DFT results

Formula & Space group & System & Functional & Remark & Result \\
\hline
Sr$_2$Ca$_2$SbBiO(100) & I4mm & 11.9 Å film & HISS+SOC & doubtful & work function Φ 3.1 eV \\
Ge$_3$Si$_5$ & I$\bar{4}$2m & P replacing Ge (P$_{\mathrm{Ge}}$) (site 1 of 2), 1 in 12 & DFT (r2SCAN) & - & lattice parameter a 5.538 Å; lattice parameter c 10.85 Å; doped-site bond distance d$_{avg}$, averaged over the 4 nearest neighbours 2.346 Å; ΔV$_{atom}$/V$_{atom}$ -1.061 % \\
VGeSb & P4/nmm & (100) surface, 9.0 Å film & DFT (LDA) & - & total magnetic moment per atom 0.2 μ_B/atom \\
BaAu2Al3 & C2/m & (110) surface, 12.5 Å film & DFT-PBEsol & - & D(E) averaged from about 0.2 eV below to about 0.2 eV above E$_F$ 0.485 states/eV per atom \\
Zr$_8$C$_4$O & P$\bar{4}$m2 & neutral O self-interstitial (O$_{\mathrm{i}}$), 26-atom cell, from the pure elements & hybrid DFT (HSE06) & doubtful: it includes the strain energy of another functional's geometry & defect formation enthalpy ΔH$_f$ -5.4 eV \\
Zr$_2$Cu$_2$GeSiP$_2$ & P$\bar{4}$m2 & neutral Zr self-interstitial (Zr$_{\mathrm{i}}$), 32-atom cell, from the pure elements & hybrid DFT (HSE06) & doubtful: it includes the strain energy of another functional's geometry & defect formation enthalpy ΔH$_f$ 5.1 eV \\
PtSe$_2$ & Pa$\bar{3}$ & - & MACE-MPA-0 (machine-learned potential) & - & Voigt–Reuss–Hill shear modulus 31.72 GPa; aggregate Young's modulus Y (VRH) 85.41 GPa; elastic stiffness coefficient c$_{11}$ 144.3 GPa; elastic stiffness coefficient c$_{12}$ 66.81 GPa; elastic stiffness coefficient c$_{44}$ 27.74 GPa; Voigt-Reuss-Hill Poisson ratio ν$_{VRH}$ 0.346 \\
Ti4NiPt & P4/mmm & - & DFT (r2SCAN) & - & bulk modulus 161 GPa \\
ZrSe$_2$ & R$\bar{3}$m & isolated sheet, 4 layers & HSE06+D3 & doubtful & electron band mass 0.37 m₀ \\
Ba$_2$Cu$_2$CoO$_2$Se$_2$ & I4/mmm & - & PBEsol+DMFT & - & max. long-lived d moment (PM state) 2.636 Bohr magnetons; maximum equal-time d-shell moment 2.699 Bohr magnetons \\
TiIr$_5$ & Cmmm & neutral Ir vacancy (V$_{\mathrm{Ir}}$) (site 3 of 3), 36-atom cell & DFT (r2SCAN) & - & D(E) averaged from about 0.4 eV below to about 0.4 eV above E$_F$ 0.787 states/eV per atom \\
SrSn$_2$Te$_3$ & P$\bar{3}$m1 & neutral Te on the Sn site (Te$_{\mathrm{Sn}}$), 24-atom cell, from the pure elements & MS1 & doubtful: it includes the strain energy of another functional's geometry & defect formation enthalpy ΔH$_f$ 1.8 eV \\
Hf$_4$Mn$_2$Fe$_5$Co & C2/m & - & MACE-MPA-0 (machine-learned potential) & - & volume per atom 14 A^3/atom \\
Ca2Ag6Zn & P-3m1 & - & MGGAC & doubtful & D(E) averaged from about 0.2 eV below to about 0.2 eV above E$_F$ 0.239 states/eV per atom \\
RaAg2SnS4 & I222 & (010) surface, 3.6 Å film & HSE12s & - & electron affinity 3.5 eV \\
CrZrCN & R3m & - & PBEsol+DMFT & not the ground state & max. long-lived d moment (PM state) 2.600 Bohr magnetons; maximum equal-time d-shell moment 2.956 Bohr magnetons \\